First-principles data

Ta2VO6 (space group C2/m), (010) surface, 7.4 Å film
functional: r²SCAN
largest on-site spin moment: 2.346 μB